{"compound": "reaction GaCl(NH2)2(g) → GaCl(NH2)(g) + NH2(g)", "method": "PBE0-D3(BJ)//ωB97X-D3(BJ)", "remark": "not checked against measurements", "bond dissociation energy at 0 K [eV]": 3.63}
{"compound": "amorphous oxide with a metal composition of In:Ga:Zn = 5:1:3", "system": "Zn atom (bonded to 3 O; to 4 O without the defect; 1.70 Å from the defect) at an O vacancy (charge 0; the missing O was bonded to 1 Ga and 2 Zn; nearest metals Ga at 1.6 Å, Zn at 1.7 Å, Zn at 1.8 Å, In at 3.0 Å and Ga at 3.4 Å)", "method": "r²SCAN", "remark": "such values missed their lab check; a learned potential made the glass", "quadrupole coupling C_Q of ⁶⁷Zn [MHz]": 14.2, "field-gradient asymmetry η": 0.21}
{"compound": "AlN", "system": "H dopant on a N site, charge state -1, 1 unpaired electron, off-center H, resembling a vacancy-interstitial pair, phonon-carrier scattering neglected, defect concentration 1×10²⁰ cm⁻³", "method": "PBEsol (partly with r²SCAN force constants) + T-matrix and Boltzmann transport", "remark": "the same calculation in r2SCAN missed its lab check on dopants that give free carriers; the defect's scattering is probably a little low; leaves out scattering by the defect's spin or reorientation; the change in the bonds probably reaches beyond the atoms calculated; from a small supercell, whose images affect the defect strongly", "mean phonon-defect scattering rate (2 THz) [ns⁻¹]": 7.4, "mean phonon-defect scattering rate (3 THz) [ns⁻¹]": 130, "mean phonon-defect scattering rate (4 THz) [ns⁻¹]": 160, "mean phonon-defect scattering rate (6 THz) [ns⁻¹]": 150, "mean phonon-defect scattering rate (8 THz) [ns⁻¹]": 130, "mean phonon-defect scattering rate (12 THz) [ns⁻¹]": 160}
{"compound": "In and Lu co-doped wurtzite AlN (8.33% and 8.33% of cation sites, respectively)", "system": "σ = 0, monodomain, single SQS configuration, Al40In4Lu4N48", "method": "r²SCAN", "remark": "not checked against measurements", "piezoelectric constant e33 [C/m²]": 1.51, "piezoelectric constant e31 [C/m²]": -0.60, "piezoelectric constant e15 [C/m²]": -0.32, "piezoelectric constant e31,f of a clamped film [C/m²]": -1.11}
{"compound": "ScAg2", "space_group": "I4/mmm", "system": "DFT-r2SCAN optimised crystal structure", "method": "HSE06 + Boltzmann transport with a constant mean free path", "remark": "not checked against measurements", "transverse orbital magnetoresistance Δρ/ρ (averaged over three axes, with field times mean free path at 100 T nm) [%]": 0.41, "transverse orbital magnetoresistance Δρ/ρ (averaged over three axes, with field times mean free path at 1000 T nm) [%]": 17, "longitudinal orbital magnetoresistance Δρ/ρ (averaged over three axes, with field times mean free path at 100 T nm) [%]": 0.24, "longitudinal orbital magnetoresistance Δρ/ρ (averaged over three axes, with field times mean free path at 1000 T nm) [%]": 10}
{"compound": "ScAl7N8", "space_group": "Cm", "system": "C on N's site, an ordered alloy, on the 4b site with 3 Al + 1 Sc neighbours at a mean 1.91 Å", "method": "HSE06", "remark": "not checked against measurements", "zero phonon line (electron capture at charge 0) [eV]": 2.95, "relaxation energy (electron capture at charge 0) [eV]": 0.78, "mean phonon energy (electron capture at charge 0) [meV]": 73, "lower bound on the Huang Rhys factor (electron capture at charge 0)": 10.6, "classical barrier to nonradiative capture (electron capture at charge 0) [eV]": 1.52, "emission peak if radiative (electron capture at charge 0) [eV]": 2.17}
{"compound": "Si dangling bond (backed by three O) with added H near the interface of SiO2 on Si(111)", "system": "at a depth of 4.8 Å in amorphous SiO2 from interface 2", "method": "HISS", "remark": "one site in one model; a lower structure may be missing; the same calculation in HSE06 missed its lab check", "binding energy (positive if bound) relative to a free H atom (charge 0 before and after) [eV]": 4.34, "binding energy (positive if bound) relative to a free H atom (Fermi level at the VBM of Si) [eV]": 4.18, "binding energy (positive if bound) relative to a free H atom (Fermi level at mid-gap of Si) [eV]": 4.34, "binding energy (positive if bound) relative to a free H atom (Fermi level at the CBM of Si) [eV]": 4.34}
{"compound": "amorphous oxide with a metal composition of In:Ga:Zn = 4:1:1", "system": "In atom (with a share of the trapped electrons; neighbours O at 2.08, 2.10 and 2.15 Å; nearest metal In at 2.86 Å; 1.48 Å from the defect) at an O vacancy (charge 0; the missing O was bonded to 3 In; nearest metals In at 1.5 Å, In at 1.9 Å, In at 2.9 Å, In at 3.5 Å and In at 3.7 Å)", "method": "HSE06 ΔSCF on r²SCAN geometries", "remark": "not checked against measurements; a learned potential made the glass; the structure isn't a minimum in HSE06", "core-level In 3d binding-energy shift (relative to its element's mean in the defect-free film) [eV]": -0.50}
{"compound": "gaseous InMe2(StBu)", "system": "name: (tert-butanethiolato)dimethylindium", "method": "ωB97X-D3(BJ)", "In-C distance (center to ligand) [Å]": 2.141, "In-S distance [Å]": 2.373, "C-In-C angle [degrees]": 125, "smallest C-In-S angle [degrees]": 111, "largest C-In-S angle [degrees]": 123}
{"compound": "the reaction Ta(N(CH3)2)4(NH2)* → Ta(N(CH3)2)4(NH)* + H* on N-terminated ε-TaN(10-11)", "method": "rev-vdW-DF2", "remark": "this method puts whole depositions too far uphill", "reaction energy (each species adsorbed separately) [eV]": -1.49}
{"compound": "amorphous Si4O5N2", "system": "reaction Si-O + NH3 → Si-NH2 + H-O of one molecule with one Si-O bond, at one 1.67 Å bond picked for a low transition state and for a low product, with the attacked Si bonded to 3 O and 1 N, and the leaving O to 2 Si at an angle of 91° to the bond", "method": "r²SCAN+rVV10", "remark": "a learned potential made the glass; the highest of 2 saddles", "zero-point correction to the transition-state energy (relative to the free gas and the empty glass) [eV]": 0.02}
{"compound": "amorphous oxide with a metal composition of In:Ga:Zn = 2:1:3", "system": "In atom (neighbours O at 2.10, 2.12, 2.14, 2.15 and 2.20 Å; nearest metal Zn at 3.04 Å), quenched structure 2, no defects", "method": "r²SCAN ΔSCF", "remark": "not checked against measurements; a learned potential made the glass", "core-level In 3d binding-energy shift (relative to its element's mean in the defect-free film) [eV]": 0.31}